{"compound": "bixbyite indium(III) oxide", "system": "complex of magnesium incorporated on the indium sublattice and an indium monovacancy, -1 charge state, spin-1/2, at In sites with 6 and 6 O neighbors at average distances of 2.18 and 2.19 Å respectively, near-C1 symmetry", "method": "PBEsol on HSE06 geometries", "combined contribution of all indium atoms to the net spin magnetisation [electrons]": 0.00, "combined contribution of all magnesium atoms to the net spin magnetisation [electrons]": 0.00, "combined contribution of all oxygen atoms to the net spin magnetisation [electrons]": 1.00}